Calculated properties

[r²SCAN] Sm2MoSiO8 [I-4m2]: E_f = -3.1 eV per atom
[r2SCAN+U+rVV10] Ni2MnF6 [P42/mnm]: E_f = -2.5 eV per atom